compound & space group & case & functional & remark & result \\
\hline
InI & Cmcm & - & GW (G0W0@PBE) & - & calculated smallest valence-to-conduction band gap at the same k-point 1.611 eV \\
monoclinic HfTi3O8 & P2 & biaxially strained by +1% in the (001) plane & GFN1-xTB (tight binding) & doubtful & electron effective mass 4.45 m0 \\
FeCoGeSi & P21 & +1.5% biaxial strain in the (001) plane, other dimensions held & PBE & - & largest single-site spin moment (m_max) 0.821 μ_B; strain energy 6.556 meV atom⁻¹; avg. in-plane stress (+ = tension) 5.715 GPa \\
hexagonal InGaS2 & P-6m2 & under biaxial strain of +4.5% in the (0001) plane, other dimensions fixed & r2SCAN+rVV10 & without LO-TO splitting & highest phonon wavenumber at q = 0 (without LO–TO splitting) 311 1/cm \\
tetragonal FeMn2CSn & P4/mmm & - & r2SCAN & - & DOS near E_F (about ±0.2 eV) 0.749 states/eV per atom; spin polarisation in the vicinity of the Fermi level -51.15 %; largest single-site spin moment (m_max) 2.873 μ_B \\
rhombohedral HfNbSi2 & R-3m & - & PBEsol & - & volume per atom 18 A^3/atom \\
monoclinic TiTaVSi6 & P2 & - & MS2 & - & DOS near E_F (about ±0.2 eV) 0.286 states/eV per atom \\
monoclinic IrNi3Ge2Si2 & Pm & biaxially strained by +2% in the (001) plane & revPBE & - & DOS near E_F (about ±0.2 eV) 0.315 states/eV per atom; strain energy 7.648 meV atom⁻¹; avg. in-plane stress (+ = tension) 4.317 GPa \\
orthorhombic NbRu2IrO8 & Imm2 & at 10 gigapascals & CHGNet 0.3.0 (machine-learned potential) & - & volume per atom 11 A^3/atom \\
c-hafnium(IV) nitride & - & biaxially strained by -2% in the (111) plane & PBE & - & electron effective mass 0.39 m0 \\
rhombohedral CaMgOS & R3m & - & HSE06@PBE & - & calculated VBM–CBM gap 3.3 eV \\
ScLi2 & I4/mmm & on the lattice of ScAg2 & PBEsol & - & average nearest-neighbor distance ⟨d_NN⟩ 2.803 Å; average Li-site bond length (10 nearest neighbors) 2.882 Å \\